{"compound": "Rb2CaMgSb2 (rubidium calcium magnesium antimonide)", "space_group": "#115", "system": "[001] axis strained uniaxially by -0.5%", "method": "evGW0@r2SCAN", "computed band-gap energy [eV]": 2.23}
{"compound": "CdHgSTe", "space_group": "P3m1", "system": "+1.5% biaxial strain in the (11-20) plane", "method": "PBEsol", "strain energy [meV/atom]": 2.587, "mean in-plane stress (negative in compression) [GPa]": 1.029}
{"compound": "BN", "space_group": "#42", "method": "HSE06", "computed band-gap energy [eV]": 4.62, "experiment": "BN (hexagonal, P63/mmc): band gap 6.4 eV (approximate)"}
{"compound": "intermetallic Ta2Co2Al", "space_group": "#127", "system": "under biaxial strain of -1.5% in the (001) plane", "method": "MS-B86bl", "volume [Å³ per atom]": 14.0}
{"compound": "Ni2Ge", "space_group": "P63/mmc", "method": "PBEsol+DMFT", "largest long-lived d-shell local moment in the paramagnetic state [μ_B]": 0.086, "largest instantaneous d-shell magnetic moment [μ_B]": 0.995, "m*/m_band": 1.360}
{"compound": "monoclinic In2Ge2O7", "system": "-3.6% biaxial strain in (100), no Poisson relaxation", "method": "PBEsol", "computed minimum vertical band gap [eV]": 2.415, "experiment": "unstrained In2Ge2O7 (C2/m): band gap 4.43 eV"}
{"compound": "AgHfNbC", "space_group": "P2/m", "method": "MACE-MPA-0 (machine-learned potential)", "G_H [GPa]": 54.31, "isotropic Young's modulus in the Voigt–Reuss–Hill (VRH) scheme [GPa]": 141.4, "ν_VRH": 0.302, "longitudinal acoustic velocity (polycrystalline average) [km/s]": 4.350, "polycrystalline transverse sound velocity [km/s]": 2.317, "Debye temperature (elastic) [K]": 305.5}
{"compound": "AgInP2SeS5", "space_group": "P1", "method": "r2SCAN+D3(BJ)", "electron band mass [m_e]": 0.33}
{"compound": "intermetallic YPd2Al3", "space_group": "#191", "method": "PBEsol", "remark": "without LO-TO splitting", "ω_max(Γ) [cm⁻¹]": 462}
{"compound": "Ca3Mg2Cu2P4 (calcium magnesium copper phosphide)", "space_group": "#164", "method": "EV93", "electron band mass [m_e]": 0.69}
{"compound": "ZnSe (zinc selenide)", "system": "shear strain of +1.2% between the [110] and [001] directions", "method": "mTASK", "computed band-gap energy [eV]": 2.92, "experiment": "unstrained ZnSe (F-43m): band gap 2.6 eV (0 K)"}
{"compound": "LiScPb2O6 (lithium scandium lead oxide)", "space_group": "#146", "method": "PBEsol", "computed band-gap energy [eV]": 1.18}